DFT results

We ran PET-OMat-S (machine-learned potential) on MnB (#63) and found that its enthalpy of formation is -0.52 eV/atom. As measured, MnB (orthorhombic, Pnma) has a formation enthalpy of -75.3 kJ/mol (298.15 K).

When the V4GaGeC2(11-20) surface (#187) (thickness t = 7.3 Å) is calculated with HSE12, the calculated bandgap is 0.00 eV.

We ran N12 on neutral interstitial B in CrBO4 (#82) (periodic cell with 30 atoms) and found that its total spin moment m_s of the cell is 7.999 μ_B and its largest atomic spin magnetic moment is 2.808 μ_B.

When a (110) slab of MgTi2Mo (ca. 9 Å thick, in the ordered crystal's own setting, outermost Mg sites occupied by Ca) is calculated with DFT-r2SCAN, the DOS within ~0.2 eV of E_F is 1.171 states/eV per atom.